When one Zn atom on defect-free freestanding single-layer GaS (at the transition state for passing through) is calculated with r2SCAN+rVV10, the atom–sheet distance, measured from the sheet's mid-plane is 0.05 Å, the net Bader charge of Zn is 0.34 e, the μ_Zn (Hirshfeld) is 0.00 μ_B, the spin moment of the whole cell (N↑ − N↓) is 0 μ_B, the minimum Zn–Ga separation is 2.32 Å and the minimum Zn–S separation is 2.43 Å. We ran RPBE//rev-vdW-DF2 on the step *Ir(acac)3 → *Ir(CH3C(O)CC(CH3)O)(acac)2 + *H on the (111) facet of iridium (acac: acetylacetonate) (remark: the reactant is unbound in this method, so this means little) and found that its forward activation barrier from the adsorbed reactant is 0.55 eV. We ran DFT-r2SCAN on a free-standing 1.89 nm thick (111) film of Al3Sc in Pm-3m (8 atomic layers, with 3.5 F atoms/nm² adsorbed in an ordered layer on the top face, 300 K, current along [1-21]) (remark: not checked against measurements) and found that its G_ball/W (ΔE_F = -0.2 eV) is 8.73 G₀/nm, its G_ball/W (ΔE_F = -0.1 eV) is 7.93 G₀/nm, its G_ball/W (ΔE_F = +0.1 eV) is 8.07 G₀/nm and its G_ball/W (ΔE_F = +0.2 eV) is 8.12 G₀/nm. We ran r2SCAN+rVV10 on a freestanding (-111)-oriented monoclinic Hf0.5Zr0.5O2 (P21/c) thin film with a thickness of 5 cation layers (Hf and Zr in alternate planes, with 2 H2O taken up on each face per 44 Å² cell) (remark: not checked against measurements; rough) and found that its triplet–singlet energy difference (positive when the singlet is lower) is 4.6 eV. We ran rev-vdW-DF2 on the reaction cyclo[CH(CH2CH3)CH2CH2CH2CH2]* → cyclo[C(CH2CH3)CH2CH2CH2CH2]* + H* on Rh(211) (remark: this method missed its lab check) and found that its forward activation barrier from the adsorbed reactant is 0.48 eV and its E_TS relative to the gas-phase reactant is -0.49 eV. When an unsaturated bond on a Ga atom bonded to three N atoms, close to the interface of SiO2 on the polar faces of GaN (0.6 Å into the GaN from interface 1, the Ga face, (0001), of GaN against SiO2) is calculated with DFT-HSE06 (remark: one site in one model), the total spin moment in charge state 0 is 1 μ_B, the nearest-neighbour distance of the Ga atom (Ga–N), q = 0 is 1.983 Å, the intrinsic atomic orbital (IAO) partial charge of Ga in charge state 0 is 0.60 e and the maximum Hirshfeld spin moment on a single atom (Ga), charge state 0 is 0.50 μ_B. When a neutral C atom on P's site in clean mixed-dimer GaP(001)-(2×4) surface (2.36 nm² cell) is calculated with RPBE//r2SCAN+rVV10 (remark: r2SCAN+rVV10 missed its lab check; includes a rearrangement of the surface), the segregation energy from the seventh atomic layer to the top atomic layer (negative if favourable) is 0.70 eV. When a neutral Rb atom interacting with a neutral Rh atom in vacuum (lowest electronic state found, classical scattering by the repulsive part of the potential, by centre-of-mass energy) is calculated with scalar-relativistic PBE0 (remark: not checked against measurements), the σ_m at 100 eV is 4.58 Å², the σ_m at 300 eV is 3.00 Å², the σ_m at 1000 eV is 1.70 Å² and the σ_m at 3000 eV is 0.884 Å².